Simulation summary

1. clean Cu(110) surface, reaction [C6H6N]* + MoCl5 → Cl* + [C6H6N]MoCl4* at a full inhibitor layer of aniline (bound by aniline → C6H6N* + ½ H2; 3.7 per nm²), 1.08 nm² slab cell, gas phase at 10 Pa: transition-state theory on r²SCAN+rVV10 (remark: not checked against measurements; a lower path may exist; an unconfirmed saddle; each molecule is taken to wait as the bound ion; the adsorbed precursor is ionized, so this holds only at about one per cell; with estimated vibrations) log10 of the prefactor of the reaction from the adsorbed state in s⁻¹ (400 °C) 11.8, log10 of the rate constant of the reaction from the adsorbed state in s⁻¹ (400 °C) 8.0